Simulation summary

compound	symmetry	system	theory	result	experiment
NpPd7	Fm-3m	-	r²SCAN	average volume per atom 16.1 Å3/atom	-
V3Au2	I4/mmm	(001) surface	r²SCAN	electron work function 4.39 eV	-
Sb2O3	Pccn	-	r²SCANh, of the electrons alone, at long wavelengths	Δn 0.179; refr. index 2.130	size of the birefringence 0.17 (valentinite, single crystal), refractive index 2.35 (orthorhombic, at 589 nm)
Zr2Co12P7	P-6	-	r²SCAN	E_f -0.73 eV atom⁻¹	-
YScS2	R-3m	-	PBEsol	net spin moment 0.00 μ_B/atom	-
CuSn2Sb3	P3m1	-	r²SCAN+rVV10	average volume per atom 27.5 Å3/atom	-
LiMnVO4	Cmcm	-	r²SCAN	E(first peak) − E(first inflection) 0.5 eV	-
Ba4Nb3O10	I4/mmm	-	r²SCAN	r2SCAN square-wire resistivity ρ (w = 8 nm, T = 300 K, any SOC correction included) 23.0 μΩ-cm; electron momentum relaxation time at room temperature (Drude model) 20.0 fs; r2SCAN Ziman electron-phonon resistivity at 77 K, SOC-corrected where applicable 1.37 μΩ-cm; r2SCAN plasma frequency 3.48 eV; d ln ρe-ph/dT at room temperature (r2SCAN, SOC-corrected where applicable) 0.476 % per K; ρ_max/ρ_min over directions (r2SCAN, SOC-corrected where applicable) 7.90	-